compound  system  functional  remark  thermochemical threshold energy at 0 K [eV]
HCOF⁺ formation from gas-phase CHF2O (e⁻ + CHF2O → HCOF⁺ + F + 2e⁻)  parent molecule: difluoromethoxy radical  CCSD(T)//ωB97X-D3(BJ)  not checked against measurements  13.35
the gas-phase ion-pair formation e⁻ + AlCl(AsH3) → Al(AsH3)⁺ + Cl⁻ + e⁻  -  PBE0-D3(BJ)//ωB97X-D3(BJ)  not checked against measurements  6.93
gas-phase dissociative electron attachment e⁻ + GaMe2(CH2Ph) → GaMe(CH2Ph)⁻ + CH3  -  r2SCAN-D4//ωB97X-D3(BJ)  not checked against measurements  1.60
the gas-phase dissociative ionization e⁻ + MoClBr4 → MoClBr3⁺ + Br + 2 e⁻  -  PBE0-D3(BJ)//ωB97X-D3(BJ)  not checked against measurements  9.75